DFT results

| formula | symmetry | case | theory | remark | result |
|---|---|---|---|---|---|
| Zn3P2O8 | Cmce, no. 64 | - | DFT (r2SCAN) | - | me* 0.42 m_e |
| Cu2HgSiS4 | I-42m, no. 121 | 8 GPa | r²SCAN+D3(BJ) | - | theoretical Eg^dir 1.066 eV |
| AlGa3TeSeS2 | P1, no. 1 | P1 configuration, 0% heteroatomic pairs | rev-vdW-DF2 | doubtful: it relaxed to a cell whose proportions differ from the given one's by over 8% | formation energy from the elements -0.59 eV per atom |
| ZrZnPbAl | Pmmm | -2.4% biaxial strain in the (001) plane, other dimensions held | DFT (PBEsol) | - | theoretical band-gap energy 0.00 eV |
| yttrium aluminum oxide (Y3AlO6) | R3, no. 146 | - | DFT (r2SCAN) | - | volume per atom 12.6 Å3/atom |
| Ag2ZnSiSSe3 | Cc, no. 9 | - | SCAN+rVV10 | doubtful: it includes the strain energy of another functional's geometry | energy difference ΔE with respect to the Cm arrangement having 67% dissimilar-atom pairs -8.525 meV/atom |
| Mo3Ru3AgAl intermetallic | Pmm2, no. 25 | under +4.5% shear between [010] and [001] | r²SCAN+rVV10 | - | electronic DOS in a window of about ±0.2 eV centered on the Fermi energy 0.884 states/eV per atom; E(ε) − E(0) 4.743 meV/atom; shearing stress (τ) 2.216 GPa |
| VRuCoAg intermetallic | Pmmm, no. 47 | - | DFT (r2SCAN) | doubtful | magnetic moment 0.22 μ_B/atom |